Calculated properties

With HSE06 ΔSCF on r2SCAN+rVV10 geometries, we obtain for a surface F atom (bonded to Hf; 0.5 Å below the adsorbate-free surface's top heavy atom) beside intact adsorbed MeSH on F-terminated m-HfO$_{2}$(-111) (18.3 F nm⁻²) (coverage 0.76 per nm²) (remark: its lab check passed, but had no case like this; the surface is metastable, as it has a lower form; a bond of the surface opens) a binding energy E$_{b}$ of the fluorine 1s level with respect to the vacuum level of the surface without adsorbates (calibrated to one measured line) of 691.16 eV.